Simulation summary

baddeleyite-type HfO₂, tellurium at the oxygen position, 4-fold Hf-coordinated O site, mean distance 2.20 Å, total magnetic moment 1 μB for q = +3 and 0 μB for q = +2, metastable configuration for q = +2 by DD-r²SCAN (remark: it has rearranged away from the named sites; one charge is never the lowest (negative U); from an extrapolated curve; such barriers missed their lab check, and real ones can be far lower) -> classical capture barrier from the configuration-coordinate curves (electron capture at charge +3) 1.20 eV
wurtzite GaN (P63mc), vacancy of N, net spin 0 μB at charge +3 and 1 μB at charge +2 by DFT (r2SCAN) (remark: one charge is never the lowest (negative U); one charge would lose its carrier to a band; from an extrapolated curve; such barriers missed their lab check, and real ones can be far lower) -> classical capture barrier from the configuration-coordinate curves (electron capture at charge +3) 0.70 eV